DFT results

At the AM05 level, PbSnSbBi (R3m) (remark: doubtful: it relaxed to a cell whose proportions differ from the given one's by over 8%) shows a DOS near E<sub>F</sub> (about ±0.2 eV) of 0.231 states/eV per atom and a ⟨v<sub>F</sub>⟩ of 6.486 10⁵ m/s.

According to PBEsol, MgZn<sub>3</sub>O<sub>4</sub> (P3m1) has a cell volume per atom of 12 Å³/atom.